Y$_{10}$OsAl$_{3}$ intermetallic (P6$_{3}$/mmc) by DFT (r2SCAN) → Y 4d electron count per atom (filled states) 2.0, DOS-weighted average of E − E$_{F}$ over occupied Y 4d states -1.37 eV, Os 5d electron count per atom (filled states) 7.2, DOS-weighted average of E − E$_{F}$ over occupied Os 5d states -2.30 eV, Al 3p electron count per atom (filled states) 2.4, DOS-weighted average of E − E$_{F}$ over occupied Al 3p states -1.86 eV